Computed values

compound; symmetry; theory; real dielectric function ε_1(633 nm); imaginary part of the dielectric function at 633 nm
InPt5As; P4/mmm; DFT (r2SCAN); -1.9; 35